Computed values

| Compound | Case | Theory | Remark | Quadrupole coupling eQVzz/h of ¹⁷O [MHz] | Net spin on the atom (in its Voronoi cell) [electrons] |
|---|---|---|---|---|---|
| m-HfO2 | In_{Hf}-Vac_{O} complex, charge 0, spin 1/2, on the O site with 3 Hf at a mean 2.08 Å, about C1 symmetry, nucleus: O with 2 Hf at 2.01 to 2.09 Å and 1 In at 2.12 Å, 2.12 Å from the atom with the most spin | r2SCAN on HSE06 geometries | this charge is never the stable one | -2.51 | 0.053 |
| α-quartz SiO2 | point defect Cu_{Si}, charge -2, spin 1/2, about C2 symmetry, nucleus: O with 1 Si at 1.55 Å and 1 Cu at 1.87 Å, 1.87 Å from the atom with the most spin, mean of 2 alike | r2SCAN on HSE06 geometries | - | -2.84 | 0.062 |